Computed values

1. tetragonal Zr12TiZn3 in P4/mmm: r²SCAN hyperbolic window width 0.00 eV, average interband dielectric loss factor ε″ over the 800–2500 nm band 59
2. tetragonal Ti2AuGa2 in P4/mbm: r²SCAN average atomic basin volume of titanium from Bader analysis 11.6 Å³, average atomic basin volume of gold from Bader analysis 24.4 Å³, average atomic basin volume of gallium from Bader analysis 16.9 Å³
3. La4Co2Pd in I-42d: r²SCAN real relative permittivity (n² − k²) at 633 nm -4.0, optical dielectric constant (imaginary part, 633 nm) 28
4. NaNi(SO4)F·2H2O in P21/m: r2SCAN+U average atomic basin volume of sodium from Bader analysis 8.6 Å³, average atomic basin volume of nickel from Bader analysis 8.8 Å³, average atomic basin volume of hydrogen from Bader analysis 1.7 Å³, average atomic basin volume of sulfur from Bader analysis 3.5 Å³, average atomic basin volume of oxygen from Bader analysis 15.3 Å³, average atomic basin volume of fluorine from Bader analysis 13.8 Å³